Calculated properties

Within rev-vdW-DF2, N-adsorbed PtSi(011) (Si termination, axis order b < a < c) (in-plane cell area 1.58 nm²) (remark: the surface itself rearranges; at best metastable in rev-vdW-DF2; may be far too high, as forms that rebuild the surface were set aside) is found to have a work function (5.7 per nm²) of 5.81 eV, a mean Bader charge per adsorbate (5.7 per nm²) of -1.84 e, a work function (8.2 per nm²) of 6.32 eV and a mean Bader charge per adsorbate (8.2 per nm²) of -1.79 e.

A freestanding 0.56-nm-thick (10-10)-oriented thin film of hexagonal MoP (molybdenum phosphide) [P-6m2] (4 atomic planes, top and bottom surfaces differ, upper one terminated by P) was studied in RPBE on rescaled r2SCAN geometries (remark: this method missed its lab check on elements' work functions), where its work function (mean of the top and bottom faces) equals 4.61 eV.

Within r2SCAN+rVV10, Re grown pseudomorphically on Pd(111) (2 ML) (remark: the slab's magnetism may be an artefact) is found to have a work function of 5.10 eV, a shortest distance from the first layer to substrate Pd of 2.73 Å, a Bader charge per atom of the first layer of 0.24 e, a magnitude of the top layer's Hirshfeld spin moment per atom of 0.00 μB and a top layer's d-band centre relative to the Fermi level of -0.47 eV.

an overlayer of I atoms on hexagonal MoSi2(10-11) (Si termination) (in-plane cell area 1.07 nm²) was studied in rev-vdW-DF2, where its work function (5.6 per nm²) equals 4.80 eV and its mean Bader charge per adsorbate (5.6 per nm²) equals -0.37 e.

Os grown pseudomorphically on Cu(110) (1 ML) was studied in r2SCAN+rVV10 (remark: a stack has a lower form in a 2×2 cell), where its work function equals 5.51 eV, its shortest distance from the first layer to substrate Cu equals 2.54 Å, its Bader charge per atom of the first layer equals -0.17 e, its magnitude of the top layer's Hirshfeld spin moment per atom equals 0.00 μB and its top layer's d-band centre relative to the Fermi level equals -1.42 eV.

A full inhibitor layer of thiophene (bound by thiophene → C4H4S*) on clean (110) facet of Mo (supercell area 1.54 nm², surface density 2.6 molecules per nm²) was studied in r2SCAN+rVV10 (remark: a denser layer of further products may form), where its work function equals 3.76 eV.

aluminum (110) surface, bare before adsorption, with 1.1 × 10¹⁴ I atoms/cm² adsorbed (surface area of 0.90 nm² per cell) was studied in RPBE//r2SCAN+rVV10 (remark: r2SCAN+rVV10 missed its lab check on level shifts), where its work function equals 4.14 eV and its change in work function from the unmodified surface equals 0.11 eV.

Within r2SCAN+rVV10, one W atom on free-standing pristine graphene, at 2% biaxial tension (adsorption minimum, periodically repeated 72-atom sheet) is found to have a work function (on the atom's side) of 4.24 eV.

Within PBEsol on rescaled r2SCAN geometries, a free-standing 1.05 nm thick (110) film of RuAl [Pm-3m] (5 atomic layers, with 7.9 O atoms/nm² adsorbed in an ordered layer on the top face) (remark: this method missed its lab check on elements' work functions) is found to have a work function (mean of the top and bottom faces) of 5.28 eV.

A full inhibitor layer of acetylacetone (enol) (bound by Hacac → C5H7O2* + ½ H2) on clean (111) facet of Pt (supercell area 1.67 nm², surface density 2.4 molecules per nm²) was studied in r2SCAN+rVV10 (remark: the first product reacted further), where its work function equals 4.16 eV.

An unsupported Ø 1.24 nm nanowire with [110] axial orientation, made of cubic Ir [Fm-3m] (periodic cell containing 23 atoms) was studied in PBEsol on rescaled r2SCAN geometries (remark: this method missed its lab check on elements' work functions), where its work function equals 5.38 eV.

Within r2SCAN+rVV10, Pt grown pseudomorphically on Pd(111) (3 ML) (remark: the program warned about an electronic state; the slab's magnetism may be an artefact) is found to have a work function of 5.85 eV, a shortest distance from the first layer to substrate Pd of 2.76 Å, a Bader charge per atom of the first layer of -0.04 e, a magnitude of the top layer's Hirshfeld spin moment per atom of 0.18 μB and a top layer's d-band centre relative to the Fermi level of -2.38 eV.

Within PBEsol on rescaled r2SCAN geometries, an unsupported Ø 1.35 nm nanowire with [001] axial orientation, made of tetragonal Cu-Al compound CuAl2 [I4/mcm] (modeled as a periodic Al32Cu16 cell of 48 atoms) (remark: this method missed its lab check on elements' work functions; partly reconstructed from the ideal cut) is found to have a work function of 4.24 eV.

Within rev-vdW-DF2, N(CH3)3* on Cu(111) (in-plane cell area 0.9 nm²) is found to have a work function (1.1 per nm²) of 3.91 eV, a mean Bader charge per adsorbate (1.1 per nm²) of 0.05 e, a work function (2.2 per nm²) of 3.36 eV and a mean Bader charge per adsorbate (2.2 per nm²) of 0.01 e.

Within RPBE on rescaled r2SCAN geometries, a freestanding 1.71-nm-thick (0001)-oriented thin film of hexagonal Ru [P63/mmc] (8 monolayers) (remark: this method missed its lab check on elements' work functions) is found to have a work function of 4.79 eV.

Within rev-vdW-DF2, H adlayer on the mixed Co/Si-terminated CoSi2(110) surface (in-plane cell area 1.21 nm²) is found to have a work function (17.3 per nm²) of 4.72 eV, a mean Bader charge per adsorbate (17.3 per nm²) of -0.44 e, a work function (19.8 per nm²) of 4.60 eV and a mean Bader charge per adsorbate (19.8 per nm²) of -0.41 e.